DFT results

Cr on Mg's site in Mg3CdTe4 in P-43m (an ordered alloy) was studied in r2SCAN+rVV10, where its unpaired electron count at charge +2 equals 2, its unpaired electron count at charge +1 equals 3, its unpaired electron count at charge 0 equals 4, its unpaired electron count at charge -1 equals 5, its on-site magnetic moment of Cr in the +2 charge state, integrated over the PAW sphere equals 2.75 Bohr magnetons and its on-site magnetic moment of Cr in the +1 charge state, integrated over the PAW sphere equals 3.08 Bohr magnetons.

gaseous Y(NMe2)2(OH) (name: bis(dimethylamido)(hydroxo)yttrium) was studied in ωB97X-D3(BJ), where its center–ligand internuclear distance R(Y–N) equals 2.155 Å, its distance between Y and O equals 2.043 Å, its angle subtended at Y by two N atoms equals 121 °, its minimum N-Y-O angle equals 119 ° and its widest N–Y–O angle equals 120 °.

Within rev-vdW-DF2, the band of the antisymmetric deformation of CH3 bonded to N (the lower in wavenumber of 2 such; 2 modes per cell) at the reacting site after the step Ti(NMe2)4 → Ti(NMe2)3* + NMe2* on uncovered (0001) face of ruthenium (simulation cell of 1.0 nm²) (remark: such values missed their lab check in r2SCAN+rVV10; the product may have lower forms) is found to have a harmonic freq. (intensity-weighted avg.) of 1336 1/cm.

an AbbA BaaB bilayer of GaSe-type Ga2SSe with an S/S interface, atomic planes Se-Ga-Ga-S-S-Ga-Ga-Se from the bottom (stacking notation starts at the bottom, capitals mark anions) was studied in LDA (remark: not checked against measurements), where its perpendicular distance between facing atomic planes of neighbouring layers equals 3.031 Å, its interlayer C-mode frequency (rigid-layer approximation) equals 14.9 1/cm and its rigid-layer breathing mode frequency equals 28.2 1/cm.

Within DD-PBE0 on HSE06 geometries, the Cd–Sc complex (CdGa–ScGa) in GaN (gallium mononitride) (charge 0, spin 1/2, about Cs symmetry, nucleus: Ga with 4 N at 1.93 to 1.95 Å, 1.95 Å from the atom with the most spin) (remark: the isotropic part lacks core polarization) is found to have an A_iso(⁶⁹Ga) of -79.5 MHz and a b(⁶⁹Ga) (axial hf term, A∥ = a + 2b) of 1.25 MHz.

Within optB88-vdW//rev-vdW-DF2, the reaction TiCpCl3* + H* → TiCpCl2* + HCl* on Si-terminated TiSi(210) (axes b < c < a) (remark: the same calculation in rev-vdW-DF2 missed its lab check; only an estimate, as no saddle converged) is found to have an E_act vs. separately adsorbed reactants of 1.64 eV.

The etch step H2O2(g) → H2O (near the surface, with no covalent bond to it) + O (on the site's own Si and its neighbour H), with the surface's Si-H parted (the first reaction of H2O2 near the Si-Si back bond of (*Si)(*SiH)2SiH) on Si(110) with a monolayer of H (one on each outermost Si atom) (in-plane cell area of 1.25 nm²) was studied in r2SCAN+rVV10 (remark: not checked against measurements), where its adsorption energy ΔE_ads of the unreacted species (more negative = more strongly bound) equals -0.22 eV and its reaction energy ΔEr (product relative to isolated reactants) equals -4.49 eV.

A Pt interstitial defect (Pt(i)) in α-aluminium trifluoride was studied in r2SCAN (remark: this charge state isn't settled), where its dNN(Pt–F) at q = +2 equals 2.18 Å, its dNN(Pt–F) at q = +1 equals 2.16 Å, its dNN(Pt–F) at q = 0 equals 2.02 Å and its dNN(Pt–Al) at q = -2 equals 2.27 Å.

The N–H complex (N(O)–H(i)) in β-gallium sesquioxide in C2/m, no. 12 (O site in a shell of 3 Ga, mean radius 1.91 Å, charge states +3 and +2 with net moments of 1 μB and 0 μB respectively, the +2 state being metastable) was studied in HSE06 + one-dimensional multiphonon theory (remark: the pair isn't bound at some charges; other routes probably dominate; depends on where the coupling is taken; such values missed their lab check badly, and real capture can be far faster), where its electron capture cross-section σn at 300 K via direct multiphonon emission, defect charge q = +3 before capture equals 1.7e-16 cm², its electron capture cross-section σn at 150 K via direct multiphonon emission, defect charge q = +3 before capture equals 1.3e-16 cm², its electron capture cross-section σn at 450 K via direct multiphonon emission, defect charge q = +3 before capture equals 2.6e-16 cm², its direct multiphonon rate coefficient for electron capture at T = 300 K into the defect with initial charge q = +3 equals 3.9e-09 cm³/s and its activation energy of the electron capture cross-section near 300 K, charge state +3 equals 0.02 eV.

Within r2SCAN ΔSCF on r2SCAN+rVV10 geometries, a C atom (in C3H7O; bonded to 3 H and C; one of 2 alike) of the adsorbed product of the step Ti(OiPr)4 → Ti(OiPr)3* + OiPr* on clean TiN(100) surface (areal coverage of 0.86 per square nanometer) (remark: not checked against measurements; not fully relaxed in its magnetic state; the product may have lower forms) is found to have an initial-state part of the C 1s shift (relative to C bonded to 3 H and C in gaseous Ti(OiPr)4, after adding the adsorbate-free surface's work function) of 0.37 eV.

Within r2SCAN+rVV10, a Ti atom (in Cl3Ti; bonded to 3 Cl, and to O of the surface) of the adsorbed product of the step O-H* + TiCl4 → O-TiCl3* + HCl on amorphous Al2O3 with a surface OH density of 7.2 nm⁻² (areal coverage of 0.90 per square nanometer) (remark: one small patch, and a learned potential made the glass; the surface is metastable, as it has a lower form; the product may have lower forms) is found to have a shortest Ti–Cl bond of 2.20 Å, a longest Ti–Cl bond of 2.23 Å, an adsorbate–substrate bond distance d(Ti–O) of 1.70 Å and a height along the surface normal, measured from the adsorbate-free slab's topmost heavy atom of 0.8 Å.

the aqueous cleavage of the Si-C bond of Si(OH)3-C6H5 (a cluster model of a low-k film, as made or after a plasma) by acid hydrolysis with H3O⁺ (3 further explicit waters, etchant at 1 mol/L, direct path with no adduct) was studied in LC-ωPBE-D3(BJ)/SMD//B3LYP-D4 (remark: this method missed its lab check; probably too high, as the hydronium must stay beside the bond), where its effective activation Gibbs energy at 25 °C (maximum rise above the lowest preceding minimum, reactants included) equals 134.1 kJ/mol and its log10 of the per-bond transition state theory rate in s⁻¹ at 25 °C in 1 M etchant equals -10.7.

Within r2SCAN, Pd interstitial migration in cubic scandium sesquioxide (path: the lowest for long-range travel, charge 0) (remark: a rival form or path lies close; not checked against measurements) is found to have an energy barrier to migration with the cell volume changed hydrostatically by -1.5% of 0.880 eV, an energy barrier to migration with the cell volume changed hydrostatically by +1.5% of 0.742 eV, a migration energy at -2% biaxial strain in the (001) plane for the most favorable orientation of 0.839 eV, a migration energy at +2% biaxial strain in the (001) plane for the most favorable orientation of 0.656 eV, an activation energy for migration in the most favorable orientation, uniaxially stressed along [110] to -1% strain of 0.799 eV and an activation energy for migration in the most favorable orientation, uniaxially stressed along [110] to +1% strain of 0.740 eV.

Within rev-vdW-DF2, N substituting for one Sc atom in the outermost atomic layer of Sc-terminated ScSi(010) (lattice constants c < a < b, N shifts off the site in the relaxed structure) (remark: this method missed its lab check on pure metals; metastable, as the impurity lies lower away from the site) is found to have a ΔE_sub (N from NH3(g) − 3/2 H2(g), Sc to Sc(s)) of 2.16 eV.

Within dielectric-dependent r2SCAN hybrid on r2SCAN geometries, the V_Cd defect at the 30° Shockley partial with Te core in CdTe (cadmium(II) telluride) in F-43m, no. 216 (1/6⟨112⟩ Burgers vector, ⟨110⟩ line direction, (111) glide plane, lowest-energy core among those tried, defects 18.5 Å apart along the line) (remark: the same calculation in r2SCAN missed its lab check in Si) is found to have a binding energy of the defect to the dislocation, positive for attraction, Fermi level 57% of the way from VBM to CBM, charge state 0 at the core vs -2 in the bulk of 0.66 eV.

Fe replacing Al (FeAl) in AlN (aluminium nitride) (charge 0, spin 5/2, about C3v symmetry, nucleus: Fe with 4 N at 1.95 to 1.97 Å, part of the defect and with the most spin) was studied in HSE06, where its net unpaired spin inside the atomic Voronoi polyhedron equals 4.123 electrons, its local s-channel spin population (PAW-sphere projection) equals 0.017 electrons, its p contribution to the site's PAW-sphere spin magnetisation equals 0.092 electrons and its integrated d spin density inside the atomic PAW sphere equals 3.924 electrons.

Within r2SCAN, H at the Σ5 (310)[001] symmetric tilt grain boundary in fcc Al (most stable interstitial site, one solute atom per 1.01 nm²) (remark: this method missed its lab check) is found to have a solute segregation energy, referenced to an interstitial site in bulk Al (negative values favour segregation) of -0.37 eV.

N on As's site next to Si on Ga's site in zinc-blende GaAs in F-43m (charge 0, spin 1/2, about Cs symmetry, nucleus: Ga with 1 N at 2.16 Å and 3 As at 2.50 to 2.51 Å, 3.34 Å from the atom with the most spin, mean of 2 alike) was studied in DD-PBE0 on HSE06 geometries (remark: this charge is never the stable one; probably depends on the cell's size), where its net unpaired spin inside the atomic Voronoi polyhedron equals 0.065 electrons.

the reaction of adsorbed NH3 with adsorbed Cl to form adsorbed NH2 and adsorbed HCl on the Si-terminated (110) facet of Mo5Si3 was studied in RPBE//rev-vdW-DF2 (remark: not checked against measurements), where its surface reaction energy ΔE, each adsorbate in its own cell equals 0.85 eV.

the surface reaction cyclo[C(CHCH3)CHCHCHCH]* → cyclo[C(CHCH2)CHCHCHCH]* + H* over the Al-terminated (10-11) plane of Ni2Al3 was studied in RPBE//rev-vdW-DF2 (remark: not checked against measurements), where its surface reaction energy ΔE, each adsorbate in its own cell equals -0.08 eV.

initially bare 4H-SiC(11-20) after adsorption of 7.5 Br per nm² (cell area 1.07 nm²) was studied in HSE06//r2SCAN+rVV10 (remark: r2SCAN+rVV10 missed its lab check on level shifts), where its surface-modification-induced change in vacuum level relative to the electrostatic potential at the slab center equals 0.45 eV.

the reaction Ti(CH3CH(CH2)O)* → Ti* + CH3CH(CH2)O* on Si/Ti-terminated C54-TiSi2(131) (axes a < b < c) was studied in harmonic transition-state theory on optB88-vdW//rev-vdW-DF2 (remark: the same calculation in rev-vdW-DF2 missed its lab check on barriers), where its base-10 logarithm of the forward reaction rate constant in s⁻¹ at 200 °C equals 2.5, its base-10 logarithm of the forward reaction rate constant in s⁻¹ at 300 °C equals 4.2, its base-10 logarithm of the forward reaction rate constant in s⁻¹ at 400 °C equals 5.4 and its log10 of the reverse rate constant in s⁻¹ at 300 °C, per site at unit coverages equals 9.5.

An O atom (bonded to 4 In; 3.25 Å from the defect) at an O vacancy (charge 0; the missing O was bonded to 4 In; nearest metals In at 1.9 Å, In at 1.9 Å, In at 2.3 Å, In at 2.4 Å and In at 3.8 Å) in amorphous indium zinc oxide with an atomic In:Zn ratio of 5:1 was studied in HSE06 on r2SCAN geometries (remark: such values missed their lab check; a learned potential made the glass; it may ionize in a larger cell), where its C_Q(¹⁷O) equals 2.63 MHz.

Within r2SCAN ΔSCF on r2SCAN+rVV10 geometries, a surface W atom (bonded to H and 10 W, and to Ta of the adsorbate; 0.1 Å above the adsorbate-free surface's top heavy atom) beside intact adsorbed Ta(NMe2)5 on bare W(110) (coverage 0.88 per nm²) (remark: its lab check passed, but had no case like this; partly dissociated, with a bond stretched by over 18%; at best metastable, as a reacted form is lower) is found to have a W 4f7/2 BE (vs. EF, one-point calibration to experiment) of 31.19 eV, a ΔBE(W 4f7/2) vs. the substrate peak of -0.20 eV, an initial-state component of the W 4f7/2 binding energy shift with respect to the substrate line of -0.05 eV and a W 4f7/2 XPS shift due to final-state effects, measured from the substrate's own peak of -0.15 eV.

Within r2SCAN+rVV10, Mo(100) slab, initially bare, with Br surface coverage of 2.5 atoms per square nanometre (cell area 0.79 nm²) (remark: r2SCAN+rVV10's magnetism here may be an artefact; this method missed its lab check on level shifts) is found to have a Φ of 4.16 eV and a work-function difference, modified minus unmodified surface of 0.00 eV.

Al(CH3)F on Rh(100) was studied in optB88-vdW//rev-vdW-DF2 (remark: the same calculation in rev-vdW-DF2 missed its lab check), where its formation energy w.r.t. Al(s) + CH4(g) + HF(g) + H2(g) equals -2.77 eV.

Within PBE0-D3(BJ) on r2SCAN+rVV10 geometries, the reaction Ge-S + HBr → Ge-Br + H-S of one molecule with one Ge-S bond in amorphous GeS2 (mean over 3 typical bonds) (remark: barely checked against measurements; a learned potential made the glass; probably about 0.2 eV too low, to judge by coupled cluster on molecules) is found to have an E(TS) − E(free molecule) − E(empty glass) of 0.83 eV and an Ea (from the molecule's lowest state next to the bond) of 1.01 eV.

A Zn atom (bonded to 4 O at 1.92 to 2.05 Å) in amorphous In-Ga-Zn oxide (In:Ga:Zn = 2:1:3) (defect-free, quenched sample 3) was studied in HSE06 on r2SCAN geometries (remark: such values missed their lab check; a learned potential made the glass; the sign means little, as η is near 1), where its ⁶⁷Zn quadrupole coupling C_Q (eQV_zz/h) equals -18.7 MHz.

the reaction CH3CCCCH2* → CH3CC* + CH2C* on Al/Rh-terminated RhAl(110) precovered with 4.9 AlCl per nm² (A = 1.01 nm²) was studied in harmonic transition-state theory on RPBE//rev-vdW-DF2 (remark: an adsorbed state may be short-lived), where its base-10 logarithm of the forward reaction rate constant in s⁻¹ at 200 °C equals 4.4, its base-10 logarithm of the forward reaction rate constant in s⁻¹ at 300 °C equals 6.2 and its base-10 logarithm of the forward reaction rate constant in s⁻¹ at 400 °C equals 7.4.

A surface O atom (bonded to 3 Hf; 4.7 Å below the adsorbate-free surface's top heavy atom; one of 2 alike) beside intact adsorbed MgCp2 on monoclinic HfO2 (-111) surface after fluorination (18.3 × 10¹⁴ F atoms/cm²) (areal coverage of 0.76 per square nanometer) was studied in HSE06 ΔSCF on r2SCAN+rVV10 geometries (remark: its lab check passed, but had no case like this; the surface is metastable, as it has a lower form; partly dissociated, with a bond stretched by over 18%; a bond of the surface opens), where its binding energy Eb of the oxygen 1s level with respect to the vacuum level of the surface without adsorbates (calibrated to one measured line) equals 537.48 eV and its ΔBE(O 1s) vs. the substrate peak equals -0.46 eV.

Within r2SCAN, VSi2 (vanadium disilicide) in P6222, no. 180 (C40 crystal, shear plane (11-21), shear direction [-12-1-3], cell otherwise free to relax) (remark: this method missed its lab check) is found to have an ideal shear strength (first maximum of the true stress) of 23.1 GPa and a ratio of ideal shear strength to shear modulus of 0.145.

ZnO in P63mc (wurtzite structure, in hydrostatic tension) was studied in r2SCAN, where its negative pressure −P at an average linear strain of 10.2% equals 22.9 GPa.